compound & case & theory & remark & open-circuit LA velocity along c, v$_{L}$^D [km s⁻¹] \\
\hline
GaN (wurtzite), Be content 16.7% and Hf content 16.7% of cation sites & unstressed, disorder represented by a single Ga$_{32}$Be$_{8}$Hf$_{8}$N$_{48}$ quasirandom cell & DFT-r2SCAN & not checked against measurements & 6.77 \\
wurtzite ZnS with Mg on 33.3% of the cation sites & stress-free, one quasi-random Zn32Mg16S48 cell & DFT-PBEsol & not checked against measurements & 5.97 \\
wurtzite Zn$_{0.67}$Mg$_{0.33}$O with indium substituted on 4.17% of cation sites and a compensating cation-vacancy concentration of 2.08% of cation sites & unstressed, disorder represented by a single Zn$_{29}$Mg$_{16}$In$_{2}$O$_{48}$ quasirandom cell & DFT-r2SCAN & not checked against measurements & 6.38 \\
GaN (wurtzite), Sr content 4.17% and Ge content 4.17% of cation sites & unstressed, disorder represented by a single Ga$_{44}$Sr$_{2}$Ge$_{2}$N$_{48}$ quasirandom cell & DFT-PBEsol & not checked against measurements & 7.64 \\
wurtzite Zn0.67Mg0.33O with Sr on 16.7% of the cation sites & stress-free, one quasi-random Zn24Mg16Sr8O48 cell & DFT-PBEsol & not checked against measurements & 6.16 \\
GaN (wurtzite), Zn content 8.33% and Zr content 8.33% of cation sites & (0001) film, +2% biaxial strain, one Ga$_{40}$Zn$_{4}$Zr$_{4}$N$_{48}$ SQS & r2SCAN+rVV10 & not checked against measurements & 7.34 \\
Cd-doped wurtzite ZnO with Cd on 8.33% of cation sites & (0001) film, +1% biaxial strain, one Zn$_{44}$Cd$_{4}$O$_{48}$ SQS & DFT-PBEsol & not checked against measurements; the gap is narrow, which makes responses unsure & 5.94 \\